CdZnNbVO7 (P1), Bi substituting for Cd, 1 in 4 / r²SCAN / computed maximum bandgap in the neighbourhood of the Fermi energy: 2.621 eV / computed energy separation between the highest filled and lowest empty states: 0.000 eV
2H-WS2 (P63/mmc), Ta substituting for W, 1 in 8 / GFN1-xTB (tight binding) / computed maximum bandgap in the neighbourhood of the Fermi energy: 1.778 eV / computed energy separation between the highest filled and lowest empty states: 0.000 eV; vs measured: undoped WS2 (P63/mmc): band gap = 1.4 eV (bulk, indirect)
Cr2O3 (R-3c, no. 167), tin replacing chromium, 1 out of 16 / r²SCAN (remark: doubtful: the moment doesn't fit the electron count, so bands are partly filled on this k-mesh) / computed maximum bandgap in the neighbourhood of the Fermi energy: 2.269 eV / computed energy separation between the highest filled and lowest empty states: 0.000 eV; vs measured: undoped Cr2O3 (R-3c): band gap = 3.4 eV
AlSb (P3m1, no. 156), at a (0001) biaxial strain of -0.75% / HSEsol / computed maximum bandgap in the neighbourhood of the Fermi energy: 1.821 eV / computed energy separation between the highest filled and lowest empty states: 1.821 eV; vs measured: unstrained AlSb (F-43m): band gap = 1.65 eV (indirect)
β-Si3N4 (P63/m), C substituting for N (site 1 of 2), 1 in 16 / GGA-PBE / computed maximum bandgap in the neighbourhood of the Fermi energy: 2.532 eV; vs measured: undoped Si3N4 (amorphous): band gap = 5.0 eV (298 K)
Mg4Zn3O7 (R3m) / GGA-PBE / computed maximum bandgap in the neighbourhood of the Fermi energy: 2.169 eV / computed energy separation between the highest filled and lowest empty states: 2.169 eV
GeSi2 (P1, no. 1) / GGA-PBE / computed maximum bandgap in the neighbourhood of the Fermi energy: 0.390 eV / computed energy separation between the highest filled and lowest empty states: 0.390 eV
Ti3HfO8 (Pm, no. 6), fluorine replacing oxygen (site 5 of 8), 1 out of 16 / GGA-PBEsol (remark: doubtful: the moment doesn't fit the electron count, so bands are partly filled on this k-mesh) / computed maximum bandgap in the neighbourhood of the Fermi energy: 3.045 eV / computed energy separation between the highest filled and lowest empty states: 0.000 eV